{"formula": "hcp Ru (10-11)[1-210] symmetric tilt grain boundary containing Cu", "case": "most stable site, one solute atom per 0.66 nm²", "xc": "r2SCAN meta-GGA", "r_min(Cu–Ru) measured from the solute [Å]": 2.54, "Bader charge of solute Cu [e]": 0.03, "volume of the Voronoi polyhedron around the Cu solute [Å3]": 13.0}